DFT results

Q: What does r2SCAN give for monoclinic PdAg3Zn6 [P2_1/m]?
A: The maximum ρλ over the transport axes is 13.0 ×10⁻¹⁶ Ω m².

Task: estimate the r2SCAN result for monoclinic Sc2Hf3ZrN6 [C2/m].
Answer: maximum ρλ over the transport axes 12.4 ×10⁻¹⁶ Ω m²

Task: estimate the r2SCAN result for tetragonal Pd6PtAg [P4/mmm].
Answer: maximum ρλ over the transport axes 11.9 ×10⁻¹⁶ Ω m² and spin polarization of the current 14 %

Q: What does r2SCAN give for orthorhombic ScHf5Zr6 [Cmmm]?
A: The maximum ρλ over the transport axes is 10.4 ×10⁻¹⁶ Ω m².

Task: estimate the r2SCAN result for tetragonal Y4PSe3 [I4/mmm].
Answer: maximum ρλ over the transport axes 37.0 ×10⁻¹⁶ Ω m²

Q: What does r2SCAN give for monoclinic Ni2PdTe2 [C2/c]?
A: The maximum ρλ over the transport axes is 21.5 ×10⁻¹⁶ Ω m².

Task: estimate the r2SCAN result for tetragonal Ba2Pt4Ga3Sb [P-4m2].
Answer: maximum ρλ over the transport axes 56.2 ×10⁻¹⁶ Ω m²

Task: estimate the r2SCAN result for Ag2Au6Ga [Immm].
Answer: maximum ρλ over the transport axes 19.5 ×10⁻¹⁶ Ω m²

Q: What does r2SCAN give for tetragonal Sc2NiPt [P4/mmm]?
A: The maximum ρλ over the transport axes is 8.21 ×10⁻¹⁶ Ω m².

Q: What does r2SCAN give for Y2Mg17Ru4 [I-42m]?
A: The maximum ρλ over the transport axes is 38.7 ×10⁻¹⁶ Ω m².

Q: What does r2SCAN give for tetragonal Sr4Mg3 [I4/mmm]?
A: The maximum ρλ over the transport axes is 22.0 ×10⁻¹⁶ Ω m².

Task: estimate the r2SCAN result for orthorhombic Mg2Rh3In3 [Immm].
Answer: maximum ρλ over the transport axes 31.7 ×10⁻¹⁶ Ω m²

Task: estimate the r2SCAN result for tetragonal Ca2MgGa4Al3 [P-4m2].
Answer: maximum ρλ over the transport axes 76.1 ×10⁻¹⁶ Ω m²

Task: estimate the r2SCAN result for BiIn2TeO8 [Cmmm].
Answer: maximum ρλ over the transport axes 886 ×10⁻¹⁶ Ω m²

Q: What does r2SCAN give for tetragonal Zr2NbSn [P4/mmm]?
A: The maximum ρλ over the transport axes is 17.1 ×10⁻¹⁶ Ω m².

Task: estimate the r2SCAN result for tetragonal TiTa2Nb [P4/mmm].
Answer: maximum ρλ over the transport axes 7.85 ×10⁻¹⁶ Ω m²

Task: estimate the r2SCAN result for orthorhombic LaY2Pd [Cmcm].
Answer: maximum ρλ over the transport axes 31.2 ×10⁻¹⁶ Ω m² and spin polarization of the current 9 %

Task: estimate the r2SCAN result for tetragonal SrPt2AlSn [P4/nmm].
Answer: maximum ρλ over the transport axes 28.0 ×10⁻¹⁶ Ω m²

Task: estimate the r2SCAN result for orthorhombic Mg2Ir3In [Cmmm].
Answer: maximum ρλ over the transport axes 10.6 ×10⁻¹⁶ Ω m²

Q: What does r2SCAN give for monoclinic ScHf3Zr6 [C2/m]?
A: The maximum ρλ over the transport axes is 39.1 ×10⁻¹⁶ Ω m².

Task: estimate the r2SCAN result for hexagonal YPt4Ga6 [P-6m2].
Answer: maximum ρλ over the transport axes 17.3 ×10⁻¹⁶ Ω m²

Q: What does r2SCAN give for tetragonal MgNi4B4 [P4_2/n]?
A: The maximum ρλ over the transport axes is 15.2 ×10⁻¹⁶ Ω m².

Q: What does r2SCAN give for tetragonal YPdAsO [P4/nmm]?
A: The maximum ρλ over the transport axes is 660 ×10⁻¹⁶ Ω m².

Task: estimate the r2SCAN result for orthorhombic Sc6Ni2Ag [Immm].
Answer: maximum ρλ over the transport axes 42.3 ×10⁻¹⁶ Ω m²

Task: estimate the r2SCAN result for monoclinic Ag8Zn4In [C2/m].
Answer: maximum ρλ over the transport axes 12.1 ×10⁻¹⁶ Ω m²

Task: estimate the r2SCAN result for hexagonal Ti6Sn2P [P-62m].
Answer: maximum ρλ over the transport axes 42.8 ×10⁻¹⁶ Ω m²

Task: estimate the r2SCAN result for tetragonal Zr4MoPd3 [P4/mmm].
Answer: maximum ρλ over the transport axes 13.1 ×10⁻¹⁶ Ω m²

Task: estimate the r2SCAN result for CaMg3Cu2 [P6/mmm].
Answer: maximum ρλ over the transport axes 19.1 ×10⁻¹⁶ Ω m²

Task: estimate the r2SCAN result for tetragonal LaZrRh [P4/nmm].
Answer: maximum ρλ over the transport axes 12.2 ×10⁻¹⁶ Ω m²

Q: What does r2SCAN give for monoclinic Y2NbC2 [C2/c]?
A: The maximum ρλ over the transport axes is 34.6 ×10⁻¹⁶ Ω m².

Q: What does r2SCAN give for orthorhombic Sc2ZrNiIr2Al3 [Amm2]?
A: The maximum ρλ over the transport axes is 28.6 ×10⁻¹⁶ Ω m².

Task: estimate the r2SCAN result for hexagonal YAuSi [P6_3/mmc].
Answer: maximum ρλ over the transport axes 21.6 ×10⁻¹⁶ Ω m²